Simulation summary

[r²SCAN] MgZnC2N4 [P2/m]: energy of mixing from MgCN2 and ZnCN2 in the R-3m structure = 0.933 meV/atom
[RPA@r²SCAN] Mg3ZnC4N8 [#166]: energy of mixing from MgCN2 and ZnCN2 in the R-3m structure = 3.472 meV/atom